[DFT-PBEsol] L11 NiCu (R-3m), (11-20) surface, 7.4 Å film: density of states within about 0.2 eV of the Fermi level = 1.220 states/eV per atom
[revPBE] As1 Pt1 Sr1 (#194), (11-20) facet, 4.3 Å thick (remark: doubtful: it includes the strain energy of another functional's geometry): surface energy = 0.70 J/m²
[PBE+D3(BJ)] Al8 S1 Se7 (#8), neutral Li in an interstitial position, 32-atom supercell: calculated widest gap near the Fermi level = 1.200 eV, calculated gap between filled and empty levels = 0.000 eV
[DFT-PBE] rock-salt SnC, (001) facet, 4.7 Å thick: work function = 4.19 eV
[DFT-PBE] As1 Ga1 In2 P2 (#156) (remark: doubtful: it includes the strain energy of another functional's geometry): energy of formation = -0.25 eV per atom
[DFT-PBEsol] Al1 Cu2 Ga1 O4 (#164), neutral Ga vacancy, relative to the pure elements, supercell of 32 atoms: defect formation energy = 6.77 eV
[rVV10] Mn1 S3 Sb1 (#148), neutral S vacancy, 30-atom supercell: calculated widest gap near the Fermi level = 0.221 eV, calculated gap between filled and empty levels = 0.221 eV
[DFT-PBEsol] ilmenite-type LiNbO3, neutral Nb vacancy, relative to the pure elements, supercell of 40 atoms: defect formation energy = 16.63 eV